{"compound": "monoclinic HfO2", "space_group": "P21/c", "system": "Ti on Hf's site next to interstitial H, charge +1, C1 symmetry, atom: the defect's H, with 1 O, 1 Ti and 1 Hf as neighbours", "method": "r²SCAN", "H···O distance to the nearest acceptor that the O–H bond points toward [Å]": 2.09, "donor–acceptor distance d(O···O) for the closest acceptor faced by O–H [Å]": 2.78, "θ(O-H...O) to the closest acceptor in front of the O-H bond [°]": 127}
{"compound": "α-quartz SiO2", "space_group": "P3221", "system": "Hf on Si's site next to interstitial H, charge +1, C1 symmetry, atom: the defect's H, with 1 O as neighbours", "method": "r²SCAN", "remark": "further local modes may be missing", "H···O distance to the nearest acceptor that the O–H bond points toward [Å]": 1.92, "donor–acceptor distance d(O···O) for the closest acceptor faced by O–H [Å]": 2.91, "θ(O-H...O) to the closest acceptor in front of the O-H bond [°]": 173}